At the r2SCAN+rVV10 level, the band of the O-H stretch of weakly hydrogen-bonded OH2 bonded to Y (one mode per cell) at the reacting site after the step Y-O-H* + HfCl4 → Y-O-HfCl3* + HCl (earlier: YCp3 binds at O-H and loses Cp as CpH, then H2O replaces the grafted group's Cp with OH, releasing CpH (twice)) on (101) surface of α-cristobalite SiO2 with 4.9 Q³ silanols/nm² (in-plane cell area of 1.6 nm²) (remark: such values missed their lab check in r2SCAN+rVV10; one OH had gained or lost an atom beforehand, which the equation doesn't show; the product may have lower forms) shows a harmonic wavenumber of 3636 cm-1 and a harmonic wavenumber ν̃ of the deuterated analogue (D instead of H) of 2629 cm-1.